Formula  Space group  Case  Theory  Remark  Result
hexagonal Ru  P6_3/mmc, No. 194  hop of a single Cr impurity into an adjacent Ru vacancy, jump vector (0.33, 0.67, 0.5) in fractional coordinates, jump length 2.64 Å  PBEsol + a wind-force scattering model  the same calculation in r2SCAN missed its lab check; rough, as the atom's moment jumps along the path; the functionals differ widely; its sign is often wrong in transition metals  electron-wind coefficient K, the wind's effective charge times the resistivity (negative if pushed along the electron flow) (current along the jump) 135 μΩ cm
wurtzite AlN with O on 6.25% of the anion sites and compensating vacancies on 2.08% of the cation sites  -  (0001) film at +1% biaxial strain, Al47N45O3 cell, single domain  r2SCAN  the same calculation in r2SCAN+rVV10 missed its lab check  piezoelectric constant d33,f of a clamped film (along its normal) 4.81 pm/V
one Mn atom on a substrate-free 1T-TiS2 single layer with an isolated S vacancy in the upper atomic plane of S  -  -  r2SCAN+rVV10  this method missed its lab check  energy relative to the free atom (at the transition state for passing through) -1.32 eV; energy relative to bulk Mn (at the transition state for passing through) 2.13 eV; energy relative to an adatom on the pristine sheet (at the transition state for passing through) 2.23 eV
subsurface carbon occupying an interstitial position in Rh(100)  -  energetically most favourable site 2.15–4.3 Å into the slab, at 1.7 C atoms per square nanometre  rev-vdW-DF2  this method missed its lab check on pure metals  absorption energy (C taken from gaseous CH4 minus 2 H2, negative if exothermic) 1.97 eV; energy relative to C on the surface 1.38 eV